Computed values

rev-vdW-DF2 predicts that SiH4 adsorbed on Si-terminated TaSi2(10-12) precovered with 7.9 CH3O per nm² (1.53 nm² cell) (remark: the surface itself rearranges; the layer rearranges into a lower form than its reference; an adsorbed state may be short-lived; it may split as it lands; the layer has a lower arrangement that the search missed; the search may have missed a lower arrangement of the layer; may include a further rebuilding of the surface) has a r(Si–H) within the adsorbate of 1.49 angstrom.
optB86b-vdW on r²SCAN geometries gives Ca migration by the vacancy mechanism in Ru2Al3 (I4/mmm) (on Al's site, paired with a vacancy of Al) (remark: not checked against measurements) a binding energy of the solute–vacancy pair (positive values mean binding) of 0.53 eV.
LAK on r²SCAN geometries gives an In atom (bonded to 6 O at 2.02 to 2.38 Å) in amorphous In-Ga oxide (In:Ga = 3:1) (defect-free, quenched sample 8) (remark: such values missed their lab check, which had only other elements; a learned potential made the glass) a C_Q (e²qQ/h) of ¹¹⁵In of -324 MHz.
HISS predicts that substitutional H on an O site in a-In2O3 (150-atom supercells) (remark: a learned potential made the glass; not checked against measurements; in r2SCAN it would probably ionise first at most sites) has a standard deviation over sites of the lowest single-hop migration barrier for H moving between metal atoms, charge state +1 of 0.63 eV.
hybrid DFT (HSE06) gives a defect pair of a Ti dopant on a Si site and a Mg dopant on a Si site in 4H-CSi (P63mc) (Si_h–Si_k site pair, M(q = +1) = 3 μ_B, M(q = 0) = 2 μ_B) (remark: the spin is unsure; the pair isn't bound at some charges) a configuration coordinate displacement ΔQ for the +1/0 transition of 0.77 amu^½ Å and a largest single-atom relaxation between charge states +1 and 0 of 0.08 angstrom.
ωB97M-V/SMD//B3LYP-D4 predicts that acid hydrolysis of the Si–N bond in the silicon nitride cluster model SiF3-N(SiH3)2 by H3O⁺ in aqueous solution (explicit solvation by 6 further H2O, 1 mol dm⁻³ etchant, by an associative mechanism) (remark: this method missed its lab check; probably too high, as the hydronium must stay beside the bond) has a ΔG‡ of TS4 (Si–N bond scission) measured from the separated reactants at 25 °C of 19.6 kJ/mol and a Gibbs free energy change from the separated reactants to the product complex at 25 °C of -7.3 kJ/mol.
r²SCAN+rVV10//rev-vdW-DF2 predicts that solid Fe(C5H4Br)2 (C5H4Br has SMILES Brc1ccc[cH-]1) (molecular crystal structure, sp. gr. P21, primitive cell containing 2 f.u.) (remark: the same calculation in rev-vdW-DF2 missed its lab check on differences between like compounds) has a static energy of sublimation ΔE_sub, phonons and molecular vibrations excluded of 103.0 kJ/mol and a sublimation enthalpy ΔH_sub at 298 K of 98.5 kJ/mol.
r²SCAN+rVV10 gives the reaction Si-C + CH3OH → Si-OCH3 + H-C of one molecule with one Si-C bond in amorphous hydrogenated silicon carbide (a-SiC:H) containing 42 at.% hydrogen (Si40C44H60 model) (at one 1.88 Å bond picked as typical, with the attacked Si bonded to 3 C and 1 Si, and the leaving C to 2 H and 2 Si at angles of 101°, 113° and 116° to the bond) (remark: the glass is a bond-switching model) a theoretical Eg(Γ) before the molecule arrives of 3.16 eV, a theoretical reactant-state energy gap of the cell at the Gamma point (molecule alongside) of 3.12 eV, a theoretical Γ-point band gap of the cell at the transition state of 3.17 eV and a theoretical zone-centre energy gap of the cell at the product geometry of 3.15 eV.
ωB97M-V//r²SCAN+rVV10 predicts that the reaction Ga(CH3)2* → GaCH3* + CH3* (decomposition of an adsorbed fragment; the group's CH3 moves to a surface In atom that is bonded to its site, and its Ga atom bonds to a surface As atom that is two bonds from its site) at two bonded surface atoms (In-CH3 and As-Ga(CH3)2) on otherwise clean InAs(110) (1.57 nm² cell) (remark: not checked against measurements) has an E_rxn of 0.73 eV and a reaction energy to the product, at the best site found of 0.45 eV.
ωB97X-D3(BJ) gives the product complex of the gas-phase protolysis Rh(EtCp)(cod) + CH3OH → Rh(CH3O)(cod) + EtCpH (singlet; EtCpH: 1-ethylcyclopentadiene, cod: 1,5-cyclooctadiene) a hydrogen–carbon distance for the bond that the reaction forms of 1.10 angstrom and a hydrogen-carbon bond order from Mayer analysis for the bond that the reaction forms of 0.91.
DFT (r2SCAN) gives an O atom (bonded to 2 Ga and 1 Zn; 2.67 Å from the defect) at an O vacancy with one H 4.0 Å away (charge +1; as H on metal; the missing O was bonded to 3 Ga; the metals nearest to the vacant site are Ga at 1.7 Å, Ga at 2.1 Å, Ga at 2.4 Å, Ga at 3.0 Å and Ga at 3.4 Å) in amorphous Ga-Zn mixed oxide with a molar Ga-to-Zn ratio of 5:1 (remark: such values missed their lab check; a learned potential made the glass; includes a lasting rearrangement of the glass) an oxygen-17 quadrupolar coupling C_Q of -5.51 MHz and an EFG asymmetry parameter η of 0.78.
r²SCAN+rVV10 predicts that one N2 molecule in amorphous phase of MgAl2O4 (at one cell's bottleneck, in a ring of 3 Al, 2 Mg and 5 O atoms, centred 1.63 Å from the nearest atom of the undisturbed glass, closest contact N to O 2.28 Å) (remark: a learned potential made the glass; bonds of the glass change; a lower path may be missing) has a jump length across the barrier of 2.8 angstrom, a maximum net displacement of a glass atom in the jump over the barrier of 2.4 angstrom, an activation energy for that single hop out of the shallower well (coarser computational settings) of 0.26 eV and an ETS − E(deeper site) for that single hop at coarser settings of 2.46 eV.
harmonic transition-state theory on rev-vdW-DF2 gives the reaction MoH2(EtCp)2* + O* → MoH2(EtCp)* + cyclo[C(CH2CH3)(O)CHCHCHCH]* on Mo(110) precovered with 9.1 O per nm² (cell cross-section 1.75 nm^2) (remark: this method missed its lab check on clean surfaces' barriers; an adsorbate's ring lies on the surface, and has nearly left its metal; the barrier may be too low, as DFT didn't follow the whole path; DFT didn't follow the whole path; may be too fast, as any rise to the separated fragments isn't counted) a log10 of the forward rate coefficient in s⁻¹ per surface site at 200 °C, for unit coverages of the reactants of -8.4, a log10 of the forward rate coefficient in s⁻¹ per surface site at 300 °C, for unit coverages of the reactants of -4.9 and a log10 of the forward rate coefficient in s⁻¹ per surface site at 400 °C, for unit coverages of the reactants of -2.4.
HISS predicts that amorphous indium germanium oxide (In:Ge = 5:1 in atomic ratio) with interstitial hydrogen (averaged over sites) (remark: a learned potential made the glass; not checked against measurements; in r2SCAN it would probably ionise first at some sites) has a lowest saddle-point energy relative to the initial site for one H hop between metals, q = -1 of 0.88 eV.
DD-PBE0 on HSE06 geometries gives a defect pair of a Ga dopant on an Al site and a C dopant on an O site in sapphire (Al2O3) (charge 0, spin 1, about C1 symmetry, nucleus: C with 1 Ga at 1.90 Å and 3 Al at 1.94 to 2.13 Å, part of the defect and with the most spin) a ¹³C Fermi contact term a of 25.2 MHz, a b(¹³C) (where A∥ = a + 2b) of -35.1 MHz and a net spin within the atom's Voronoi cell of 1.443 electrons.
DD-PBE0 on HSE06 geometries gives a defect pair of a Sn dopant on a Hf site and a La dopant on a Hf site in m-HfO2 (charge 0, spin 1/2, about C1 symmetry, nucleus: La with 7 O at 2.23 to 2.48 Å, part of the defect, 4.45 Å from the atom with the most spin) (remark: the isotropic part lacks core polarization) an isotropic hyperfine constant a_iso of ¹³⁹La of 87.4 MHz and an anisotropic ¹³⁹La hyperfine coupling constant b (A∥ = a + 2b) of 24.5 MHz.
binary-encounter-Bethe (BEB) theory on G0W0 levels//ωB97X-D3(BJ) gives gaseous TaH2Cl2 (name: dichlorodihydridotantalum) (remark: not checked against measurements) a Maxwellian EII rate coefficient at kT_e = 2 eV of 4.1e-16 m³/s, a Maxwellian EII rate coefficient at kT_e = 3 eV of 3.1e-15 m³/s, a Maxwellian EII rate coefficient at kT_e = 5 eV of 1.9e-14 m³/s and a Maxwellian EII rate coefficient at kT_e = 10 eV of 9.6e-14 m³/s.
DFT (r2SCAN) predicts that CoAl (Pm-3m) (in compression along [110], other stresses relaxed) (remark: run without spin, though a magnetic state lies lower at the highest stress) has a minimum phonon frequency over q-points commensurate with a small supercell at a compressive strain of 10% (excluding acoustic modes at Γ, imaginary given as negative) of 4.05 THz.
G0W0@ωB97X-D3(BJ)//ωB97X-D3(BJ) predicts that gaseous RhCp(PF3) (name: (cyclopentadienyl)(trifluorophosphine)rhodium) (remark: not checked against measurements; a ground state's spin is unsure) has a vertical ionization energy from occupied level 19 (counted from the HOMO, degenerate levels as one) of 22.9 eV, a vertical ionization energy from occupied level 20 (counted from the HOMO, degenerate levels as one) of 27.2 eV, a vertical ionization energy from occupied level 21 (counted from the HOMO, degenerate levels as one) of 37.6 eV and a vertical ionization energy from occupied level 22 (counted from the HOMO, degenerate levels as one) of 39.1 eV.
rev-vdW-DF2//r²SCAN+rVV10 predicts that the reaction S(g) → S(surface) on initially bare Ru(10-10), after adsorbing 8.7 S per nm² (0.92 nm² cell) (remark: r2SCAN+rVV10 missed its lab check; r2SCAN+rVV10's magnetism here may be an artefact) has a mean reaction energy between zero coverage and this coverage of -5.78 eV.
RPBE on rescaled r²SCAN geometries gives Ar bound to the Ta vacancy in NTa (P-62m) (most stable of the nonequivalent Ta vacancy sites) (remark: not checked against measurements; the small cell strains the interstitial, raising its energy; includes the vacancy's move to another kind of site) a log₁₀(N_vac/N_host) for a trapped Ar fraction of 0.5 at T = 100 °C of -93.4, a log₁₀(N_vac/N_host) for a trapped Ar fraction of 0.5 at T = 400 °C of -52.1 and a log₁₀(N_vac/N_host) for a trapped Ar fraction of 0.5 at T = 800 °C of -33.0.
ωB97X-D3(BJ) predicts that the gas-phase silylation Ni(Me-amd)2 + Si2H6 → Ni(Me-amd)(SiH3) + SiH3N(C(CH3)(NCH3))(CH3) (Me-amd: N,N'-dimethylacetamidinate) (remark: spin-contaminated) has a S(TS) − ΣS(isolated starting reactants) at 298 K and 1 bar for step 2 of 2 on the singlet path of -190.4 J/(mol K) and a ZPE correction to the TS enthalpy relative to the isolated reactants (singlet surface, step 2 of 2) of 11.3 kJ/mol.
rev-vdW-DF2 on r²SCAN+rVV10 geometries gives the reaction Ge-Se + H2S → Ge-SH + H-Se of one molecule with one Ge-Se bond in amorphous GeSe2 (mean over 3 typical bonds) (remark: the same calculation in r2SCAN+rVV10 missed its lab check on reaction energies; a learned potential made the glass; at some sites it includes a lasting rearrangement of the glass) a ΔrE relative to the infinitely separated molecule and glass, negative if exoergic of 0.43 eV.
RPBE predicts that Mn substituting for Co at the coincidence interface of Si-terminated CoSi2(111) with N-terminated wurtzite AlN(000-1) (one solute atom per 1.10 nm², matched at 9:13 surface cells, rotated by 13.9°, AlN strained by 0.7% and 0.7%) (remark: the same calculation in r2SCAN missed its lab check; an idealized interface, with no sites tried inside the AlN; the conductor would break within itself first; includes a transfer of charge that parted faces wouldn't have) has a Rice-Wang strengthening energy per solute atom (positive = strengthening, negative = embrittling), solute remaining on the AlN surface of -0.60 eV.
PBEsol ΔSCF on r²SCAN+rVV10 geometries predicts that a Hf atom (in C10H10ClHf; bonded to Cl and 10 C, and to O of the surface) of reacted HfCp2Cl2 (split into C10H10ClHf (on O) and Cl (on Zr)) on ZrO2(-111) (monoclinic, hydroxylated, bridging OH at 4.5 nm⁻²) (coverage 0.75 × 10¹⁴ cm⁻²) (remark: not checked against measurements; other products may be lower; less sure for a transition metal in a compound) has a core-level Hf 4f7/2 binding-energy shift (relative to Hf bonded to 2 Cl and 10 C in gaseous HfCp2Cl2) of -0.67 eV.
r²SCAN+rVV10 on rescaled PBEsol geometries gives the [11-2]-oriented open step edge on the (111) face of Pt (Fm-3m) (vicinal model: unreconstructed (132), single-height steps, terrace width = 5.5 Å) (remark: such dipoles came out smaller than the few measured ones) a step dipole per period along the edge (positive values lower the work function) of 0.259 D.
r²SCAN+rVV10 gives La-doped, O-deficient tetragonal ZrO2 (P42/nmc) with La on 12.5% of cation sites and compensating vacancies on 3.12% of O sites (film constrained in plane to the (001) net of the polar phase, biaxially strained by +2%, own lowest-energy orientation, alloy modeled by one Zr28La4O62 SQS) (remark: the tetragonal cell is distorted, and is tetragonal only on average) an average QTAIM atomic charge of La of 2.15 e.
r²SCAN molecular dynamics predicts that one impact of a neutral 35 eV Ar atom on clean Si(100) (p(2×2), buckled dimers) (θi = 0°, aim point 0.1 Å off the centre of the largest gap between the top atoms, impact parameters 2.00 Å to Si (1.4 Å below the top) and 0.10 Å to Si (2.7 Å below the top), T = 0 K, at the instant of maximum force on the projectile) (remark: the slab is thin for this impact; one trajectory, not a mean) has a projectile depth below the topmost host atom (negative if above) of 1.43 angstrom.
r²SCAN on r²SCAN+rVV10 geometries gives a surface O atom (bonded to 2 Zn, and to Si of the adsorbate; level with the adsorbate-free surface's top heavy atom) beside reacted SiH4 (split into SiH3 (on O) and H (on Zn)) on adsorbate-free wurtzite-type ZnO(10-10) (coverage 0.75 × 10¹⁴ cm⁻²) (remark: other products may be lower) a net Bader charge of the oxygen atom in the ground state of -1.50 e and an atoms-in-molecules (AIM) charge on O with the core vacancy present and its charge counted of -0.91 e.
DFT (r2SCAN) predicts that an O atom (bonded to 2 Ga and 2 Zn; 2.80 Å from the defect) at interstitial H (charge -1; as H on metal; nearest metals Ga at 1.6 Å, Ga at 2.7 Å, Ga at 2.9 Å, Zn at 3.2 Å and Zn at 3.4 Å) in amorphous In-Ga-Zn oxide (In:Ga:Zn = 1:2:1) (remark: such values missed their lab check; a learned potential made the glass; usually not the lowest form at this charge) has an oxygen-17 quadrupolar coupling C_Q of 1.68 MHz and an EFG asymmetry parameter η of 0.43.
PBEsol on r²SCAN+rVV10 geometries predicts that the short-circuited W(110)/Pca2_1-Hf0.5Zr0.5O2(001)/W(110) heterostructure (8 cation planes thick, ordered alloy, bcc W strained to fit the film, abrupt single-domain model, polarization counted from cubic fluorite, with Zr in place of all the outermost cations at its top interface, at the bottom electrode) (remark: the same calculation in r2SCAN+rVV10 missed its lab check; includes any change in the interface's bonding) has a Φn(P away from electrode) − Φn(P toward electrode) of -0.44 eV.
HISS + one-dimensional multiphonon theory with HSE06 coupling predicts that a defect pair of a Ga vacancy and an Al dopant on a Ga site in GaN (spin state with total moment 2 μB for defect charge -1 and 1 μB for defect charge -2) (remark: from an extrapolated curve; other routes probably dominate; such values missed their lab check badly, and real capture can be far faster) has a direct multiphonon hole capture cross-section at 300 K, charge state -2 of 2e-21 cm².